DFT results

formula  space group  system  functional  remark  result
supported W_4 cluster on bare β-phase Si3N4(0001)  -  most stable structure located, not reacted with the substrate  DFT (PBEsol)  the same calculation in r2SCAN+rVV10 missed its lab check; the surface is metastable, as it has a lower form  binding energy per atom relative to isolated adatoms (positive = bound) 0.05 eV; dissociation energy for loss of one atom as an isolated adatom -0.37 eV; energy per metal atom referenced to the bulk phase of the metal 1.68 eV; mean adsorption energy per atom relative to free atoms (positive = exothermic) 7.47 eV
wurtzite AlN  P63mc  As on Al's site  DD-RSH-CAM  a charge may not be stable  (2−/4−) level relative to the valence band maximum 6.15 eV; (2−/4−) level's depth below the conduction band minimum 0.25 eV
disilicon dinitride oxide  Cmc2_1, no. 36  tin replacing silicon (SnSi), spin magnetic moments of 1 and 0 μB in charge states -1 and -2, respectively  DFT (r2SCAN)  one charge is never the lowest (negative U)  configuration coordinate displacement ΔQ for the -1/-2 transition 5.30 amu^½ Å; ΔR_max between charge states -1 and -2 0.85 Å
amorphous In-Ga-Zn oxide (In:Ga:Zn = 1:3:2)  -  In atom (bonded to 4 O and 1 H; to 5 O without the defect; 2.00 Å from the defect) at an O vacancy holding one H (charge +1; as H on metal; the missing O was bonded to 1 In and 2 Ga; nearest metals Ga at 1.8 Å, In at 2.1 Å, Ga at 2.8 Å, Ga at 3.2 Å and Ga at 3.2 Å)  DFT (r2SCAN)  such values missed their lab check, which had only other elements; a learned potential made the glass  C_Q (e²qQ/h) of ¹¹⁵In -140 MHz; ηQ 0.76
surface reaction Al(CH3)Cl_ads → AlCl_ads + CH3_ads over Ni(111)  -  -  optB88-vdW//rev-vdW-DF2  the same calculation in rev-vdW-DF2 missed its lab check  activation energy (Ea) relative to the adsorbed reactant state 0.40 eV
tungsten disilicide  I4/mmm, no. 139  lanthanum replacing silicon (LaSi), chemical potentials bounded by the elemental phases or spontaneous vacancy formation, competing compounds not considered  optB86b-vdW on r2SCAN geometries  not checked against measurements; may not be converged with the cell's size  solution energy of La under W-rich conditions, relative to bulk La 4.76 eV; solution energy of La under Si-rich conditions, relative to bulk La 5.22 eV
gas-phase reaction GaBr3 + NH3 → GaBr2(NH2) + HBr  -  -  ωB97M-V//PBE0-D3(BJ)  not checked against measurements  molar enthalpy of reaction, Δ_rH_m, at 298 K 68.7 kJ/mol; reaction Gibbs energy, ΔrG, at T = 298 K and p = 1 bar 65 kJ/mol; reaction Gibbs energy, ΔrG, at T = 500 K and p = 1 bar 62 kJ/mol; reaction Gibbs energy, ΔrG, at T = 700 K and p = 1 bar 57 kJ/mol
6-atom Ag cluster on α-cristobalite SiO2(101) at 4.9 F nm⁻²  -  energetically best mounded or standing shape  r2SCAN+rVV10  -  minimum Ag-Ag interatomic distance in the cluster 2.65 Å; d_min(O_surf) 2.80 Å; Σq_Bader over the cluster atoms 0.16 e; cluster net spin magnetic moment from Hirshfeld analysis 0.0 Bohr magnetons; cluster–substrate binding energy excluding the relaxation of the detached cluster (positive = bound) 0.80 eV
one vanadium atom on an unsupported, defect-free monolayer of 1T-PtS2  -  -  r2SCAN+rVV10  not checked against measurements  energy barrier for passing through the monolayer from the landing site 1.93 eV
CHCOH* → CHCO* + H* on Co(0001)  -  -  rev-vdW-DF2  not checked against measurements  reaction energy E_rxn, non-interacting separate adsorbates -0.28 eV
SiMe2(NMe2)2 adsorbed on bare monoclinic HfO2(-111)  -  coverage 0.76 per nm², intact  r2SCAN+rVV10  at best metastable, as a reacted form is lower in r2SCAN+rVV10  surface deformation energy 0.36 eV; adsorbate deformation energy 0.73 eV; interaction energy of the deformed adsorbate and surface -2.93 eV; ΔEc,nl on adsorption (nonlocal dispersion term) -0.80 eV
Ru(0001) surface, no adsorbates or surface termination groups  -  reaction GaMe3 → GaMe2* + Me* (dissociative adsorption), 1.01 nm² surface cell  rev-vdW-DF2//r2SCAN+rVV10  not checked against measurements; other bonds change too  reaction energy relative to the separated reactants -2.65 eV
zincblende Si0.5Ge0.5  -  carbon interstitial (C_i), an ordered alloy, charge -1, spin 1/2, about Cs symmetry, nucleus: Si with 4 Ge at 2.38 to 2.40 Å, 5.74 Å from the atom with the most spin, mean of 4 alike  PBEsol on HSE06 geometries  the isotropic part lacks core polarization  isotropic HFCC of ²⁹Si -20.5 MHz; axial component b of the ²⁹Si hyperfine tensor (A∥ = a + 2b) -1.15 MHz
Mo(cyclo[CCHCHCHCHCH]) adsorbed on Mo(110)  -  -  RPBE//rev-vdW-DF2  the same calculation in rev-vdW-DF2 missed its lab check  ΔEf (vs. Mo(s), CH4(g), H2(g)) 7.38 eV
aqueous cleavage of the Si-Ge bond of Si(OSiH3)3-GeH3 (a cluster model of SiGe under its native oxide) by water  -  +3 explicit H2O, pure H2O, associative  LC-ωPBE-D3(BJ)/SMD//B3LYP-D4  this method missed its lab check; the change with temperature is unreliable; ωB97M-V's barriers for Ge and SiGe are far above those from measured etch rates  per-bond log10 TST rate (rate in s⁻¹) in water alone at T = 80 °C -4.2; per-bond log10 TST rate (rate in s⁻¹) in water alone at T = 160 °C -2.6
rhombohedral molybdenum disulfide  -  sodium replacing molybdenum (NaMo)  DD-RSH-CAM  -  Na–S nearest-neighbour bond length for charge 0 2.57 Å; displacement of Na from the lattice site in charge state 0 0.06 Å; Na–S nearest-neighbour bond length for charge -1 2.57 Å; displacement of Na from the lattice site in charge state -1 0.03 Å; Na–S nearest-neighbour bond length for charge -2 2.56 Å; displacement of Na from the lattice site in charge state -2 0.04 Å
reaction Rh(MeCp)(chd)* → Rh(MeCp)* + chd* on Rh(211)  -  chd: 1,3-cyclohexadiene  harmonic transition-state theory on RPBE//rev-vdW-DF2  DFT didn't follow the whole path  log₁₀ of the forward rate constant kf (s⁻¹) at 200 °C 12.7; log₁₀ of the forward rate constant kf (s⁻¹) at 300 °C 12.7; log₁₀ of the forward rate constant kf (s⁻¹) at 400 °C 12.8; log₁₀(k_−1/s⁻¹), reverse step, per site with θ = 1 for each reacting adsorbate, T = 300 °C -10.0; reactive sticking coefficient at 300 °C (log10) -5.2
amorphous InGaZnO4 with 6.9 OH groups/nm²  -  surface Ga atom (bonded to 3 O, and to F of the adsorbate; 1.2 Å below the adsorbate-free surface's top heavy atom) beside reacted HF (split into F (on Ga) and H (on O)), coverage = 0.86/nm2  r2SCAN ΔSCF on r2SCAN+rVV10 geometries  its lab check passed, but had no case like this; one small patch, and a learned potential made the glass; the surface is metastable, as it has a lower form; other products may be lower  Ga 2p3/2 CLS relative to the substrate component 0.64 eV; initial-state contribution to the Ga 2p3/2 core-level shift relative to the substrate peak -0.02 eV; Ga 2p3/2 core-level shift from the substrate line (final-state part only) 0.66 eV
a-In-Zn-O (cation ratio In:Zn = 1:5)  -  O atom (bonded to 1 In and 3 Zn; 3.87 Å from the defect) at an O vacancy (charge +2; the missing O was bonded to 4 Zn; nearest metals Zn at 1.9 Å, Zn at 2.3 Å, Zn at 2.3 Å, Zn at 2.6 Å and Zn at 3.1 Å)  LAK on r2SCAN geometries  such values missed their lab check; a learned potential made the glass  ¹⁷O QCC (C_Q) 1.84 MHz
bond scission in Ta(HI)NI3* to give TaNI3* and HI* on the N-terminated ε-TaN(10-11) slab  -  -  r2SCAN+rVV10//rev-vdW-DF2  the same calculation in rev-vdW-DF2 missed its lab check; the path may rise further; only an estimate, as no saddle converged  activation energy (Ea) relative to the adsorbed reactant state 0.00 eV
reaction 8 Mo(s) + (CH3)2NNH2(g) → 2 Mo2C(s) + 2 Mo2N(s) + 4 H2(g)  -  -  optB88-vdW//rev-vdW-DF2  not checked against measurements  reaction energy (electronic) -3.06 eV; ΔG_rxn (200 °C, each gas at 1 bar) -5.60 eV; ΔG_rxn (300 °C, each gas at 1 bar) -5.93 eV; ΔG_rxn (400 °C, each gas at 1 bar) -6.28 eV
vacuum-separated ZrO2 (111) slab containing 5 cation layers and constructed from the monoclinic structure (space group P21/c)  -  H2O adsorbed on both faces, 1 per 49 Å² on each  r2SCAN+rVV10  not checked against measurements; sensitive to the arrangement of H; the k-mesh can miss a band edge  electron affinity (EA) based on the bulk conduction band edge, averaged over the top and bottom surfaces 2.91 eV
N_O in amorphous In-Zn oxide (In:Zn = 2:1)  -  EF = E_CBM, μ referenced to ½N2 and ½O2  DFT (r2SCAN)  a learned potential made the glass; not checked against measurements, and a related check on crystals missed; a single hole may be bound too weakly  σ(E_f) over sites, q = 0 0.20 eV
adsorbate-free Cu (111) facet  -  F atom (bonded to 2 Cu of the surface; one of 3 alike) of reacted SF6 (split into F3S (with no bond to the surface) and 3 × F (on Cu)), coverage = 1.14/nm2  RPBE ΔSCF on r2SCAN+rVV10 geometries  not checked against measurements; other products may be lower  chemical shift of the fluorine 1s binding energy relative to fluorine bonded to sulfur in SF6 vapour, corrected by adding the work function of the adsorbate-free surface -6.81 eV
N adatom layer on the (211) face of iridium  -  surface cell area 1.09 nm²  RPBE//rev-vdW-DF2  the surface itself rearranges; at best metastable in rev-vdW-DF2  adsorbate formation energy averaged over the layer, 19.2 nm⁻², with the chemical potential set by N2(g) 1.35 eV
otherwise H-terminated 4H-SiC(0001) with bilayer steps  -  reaction Al(CH3)3(g) → Al(CH3)2* + CH3* (dissociative adsorption) at two neighbouring atoms of a step's edge (bare C and bare C), 2.62 nm² surface cell  rev-vdW-DF2//r2SCAN+rVV10  r2SCAN+rVV10 missed its lab check on barriers; a barrierless path may exist; a lower path may exist; a spin crossing wasn't calculated; its electronic state is in doubt  forward reaction barrier from the adsorbed state 0.80 eV; ETS relative to separated reactants 0.34 eV; reverse activation barrier Ea(rev) 3.64 eV; maximum uphill energy along the reaction pathway, from any state to any later one 0.80 eV
an isolated pair of neutral Te and Cs atoms  -  lowest electronic state found, spin-unrestricted  scalar-relativistic r2SCAN  -  total spin squared ⟨S²⟩ at an interatomic distance of 0.35 Å 0.75; total spin squared ⟨S²⟩ at an interatomic distance of 0.4 Å 0.75; total spin squared ⟨S²⟩ at an interatomic distance of 0.45 Å 0.75; total spin squared ⟨S²⟩ at an interatomic distance of 0.5 Å 0.75; total spin squared ⟨S²⟩ at an interatomic distance of 0.6 Å 1.75; total spin squared ⟨S²⟩ at an interatomic distance of 0.7 Å 0.77
solid Sn(C9H16NS2)2(C4H9)2 (C9H16NS2 has SMILES CCN(C(=S)[S-])C1CCCCC1, C4H9 has SMILES [CH2-]CCC)  -  molecular crystal, P-1, Z = 2 (primitive cell), ordered model of the disordered structure  r2SCAN-D4//rev-vdW-DF2  the same calculation in rev-vdW-DF2 missed its lab check on differences between like compounds  energy of sublimation in the static-lattice approximation 185.2 kJ/mol; sublimation enthalpy at 298 K from the static energy with a −2RT correction 180.2 kJ/mol; van der Waals (D4) contribution to the static-lattice sublimation energy 126.7 kJ/mol
borophosphosilicate glass (Si28B6P4O75, B:P:Si = 3:2:14)  -  one CH4 molecule, at the bottleneck of one simulation cell, within a ring of 5 Si, 2 B and 7 O, centered 1.98 Å from the nearest atom of the unperturbed glass, shortest contact H···O 2.03 Å  r2SCAN on r2SCAN+rVV10 geometries  not checked against measurements; the glass is a bond-switching model; bonds of the glass change; counted from a lower form of the glass  energy barrier for permeation from the gas phase to the highest saddle point on the most favourable path through the glass 2.31 eV; overall diffusion barrier along the optimal minimum-energy path (MEP) through the glass, referenced to the lowest-energy site 2.31 eV
the reaction AlH2(N(CH3)2)* → AlH2* + N(CH3)2* on Al/Ir-terminated IrAl(110)  -  -  harmonic transition-state theory on RPBE//rev-vdW-DF2  a bond is so stretched that an adsorbate may be little more than its pieces  log₁₀ of the forward rate constant kf (s⁻¹) at 200 °C -4.5; log₁₀ of the forward rate constant kf (s⁻¹) at 300 °C -1.7; log₁₀ of the forward rate constant kf (s⁻¹) at 400 °C 0.2; log₁₀(k_−1/s⁻¹), reverse step, per site with θ = 1 for each reacting adsorbate, T = 300 °C 9.7
zinc blende Al0.67Sc0.33N with Zn on 12.5% of the cation sites and compensating vacancies on 4.17% of the N sites  -  stress-free, one quasi-random Al26Sc16Zn6N46 cell  r2SCAN+rVV10  not checked against measurements  energy difference from the wurtzite phase, E − E_wurtzite 106.9 meV per formula unit
reaction Ti(CH3CH(CH3)O)2* + H* → Ti(CH3CH(CH3)O)* + CH3CH(CH3)OH* on Al-terminated γ-TiAl(110)  -  -  r2SCAN+rVV10//rev-vdW-DF2  this method puts whole depositions too far uphill; the energy of spin polarization is rev-vdW-DF2's; the slab's lower magnetic state isn't used  reaction energy E_rxn, non-interacting separate adsorbates 2.15 eV